Task: estimate the a fit to the RPA's screening (on r2SCAN's bands) result for orthorhombic MgHg₂Se₃ (space group Cmc2₁).
Answer: inverse range of the screening 1.15 Å⁻¹